- Au₂Sr₃ (space group P4/mbm): r2SCAN plasma energy 2.60 eV, rms electron group velocity at EF 3.26 ×10⁵ m/s, product of electrical resistivity ρ and carrier mean free path λ 26.2 ×10⁻¹⁶ Ω m², plasma frequency along the direction where it is lowest 2.53 eV, maximum Drude plasma frequency 2.74 eV, best-axis ρλ 25.4 ×10⁻¹⁶ Ω m²
- Tl₂Rb₂Te₂S (space group C2/m): r2SCAN+rVV10 plasma energy 0.95 eV, rms electron group velocity at EF 4.13 ×10⁵ m/s, product of electrical resistivity ρ and carrier mean free path λ 257 ×10⁻¹⁶ Ω m², plasma frequency along the direction where it is lowest 0.33 eV, maximum Drude plasma frequency 1.45 eV, best-axis ρλ 118 ×10⁻¹⁶ Ω m²
- Mg₂Ca₂GeSi (space group P6̄m2): r2SCAN plasma energy 2.02 eV, rms electron group velocity at EF 6.02 ×10⁵ m/s, product of electrical resistivity ρ and carrier mean free path λ 76.3 ×10⁻¹⁶ Ω m², plasma frequency along the direction where it is lowest 1.91 eV, maximum Drude plasma frequency 2.22 eV, best-axis ρλ 72.2 ×10⁻¹⁶ Ω m²
- SnAg₃Te₄ (space group Pmn2₁): r2SCAN+rVV10 plasma energy 2.06 eV, rms electron group velocity at EF 3.35 ×10⁵ m/s, product of electrical resistivity ρ and carrier mean free path λ 40.9 ×10⁻¹⁶ Ω m², plasma frequency along the direction where it is lowest 1.86 eV, maximum Drude plasma frequency 2.15 eV, best-axis ρλ 37.6 ×10⁻¹⁶ Ω m²